Calculated properties

According to r2SCAN, orthorhombic CaYPtSi<sub>3</sub> in Imm2, #44 has a Ca 3d partial density of states at the Fermi level per eV per Ca atom of 0.35, an Y 4d partial density of states at the Fermi level per eV per Y atom of 0.78, a Pt 5d partial density of states at the Fermi level per eV per Pt atom of 0.24 and a Si 3p partial density of states at the Fermi level per eV per Si atom of 0.37.